Calculated properties

## α-cristobalite SiO2(101) with 4.9 single Si-OH groups per nm², reaction O-HfCl2(OH)* + H2O → O-HfCl(OH)2* + HCl (co-reactant's ligand exchange; following O-H* + HfCl4 → O-HfCl3* + HCl and then O-HfCl3* + H2O → O-HfCl2(OH)* + HCl; the grafted Hf is bonded to one O and one OH of the surface), in-plane supercell area 1.63 nm²
r2SCAN+rVV10 results
remark: not checked against measurements
binding energy before reaction (negative if bound): -0.92 eV
energy of reaction between isolated reactants and isolated products: 0.31 eV
E(adsorbed products) − E(separated reactants), before desorption: -0.05 eV
product desorption energy: 0.36 eV

## hydrogen-terminated Si(110) surface, reaction SnCl4(g) + H* → SnCl3* + HCl(g) (exchange with a surface group; the two bonds swap partners) at a surface Si atom, in-plane supercell area 1.25 nm²
r2SCAN+rVV10 results
remark: not checked against measurements
binding energy before reaction (negative if bound): -0.33 eV
energy of reaction between isolated reactants and isolated products: -0.03 eV
E(adsorbed products) − E(separated reactants), before desorption: -0.30 eV
product desorption energy: 0.27 eV

## adsorbate-free β-Si3N4(0001), etch step CF3I(g) → CF2 (on 1 N) + F (on 1 Si) + I (on 1 Si) (CF3I breaking its C-I bond), A_cell = 1.50 nm²
RPBE//r2SCAN+rVV10 results
remark: not checked against measurements; the surface is metastable, as it has a lower form
binding energy of the reactant to the surface (negative if bound): -0.42 eV
reaction energy from separated reactants to product: -3.53 eV

## (2×1) Si0.5Ge0.5(100) with one chlorine atom chemisorbed on each atom of the surface dimers, etch step (*Ge)2(*SiCl)GeCl + HCl(g) → (*Ge)(*SiCl)GeCl2 + *GeH (HCl breaking the Ge-Ge back bond), central Ge, starting bonds to Cl/Ge/Ge/Si = 2.16/2.44/2.45/2.47 Å, dissociation of the 2.45 Å bond, 1.22 nm² per cell
HSE06-D3(BJ)//r2SCAN+rVV10 results
remark: not checked against measurements; one random arrangement of the alloy
binding energy of the reactant to the surface (negative if bound): -0.17 eV
reaction energy from separated reactants to product: 0.41 eV

## 4H-SiC(0001), with one OH on each top Si atom, reaction O-H* + SiMe3(NMe2) → O-SiMe3* + HNMe2 (first ligand exchange), in-plane supercell area 0.98 nm²
rev-vdW-DF2//r2SCAN+rVV10 results
remark: not checked against measurements; on the hexagonally stacked one of this polytype's two terraces
binding energy before reaction (negative if bound): -0.55 eV
energy of reaction between isolated reactants and isolated products: -0.32 eV
E(adsorbed products) − E(separated reactants), before desorption: -0.91 eV
product desorption energy: 0.59 eV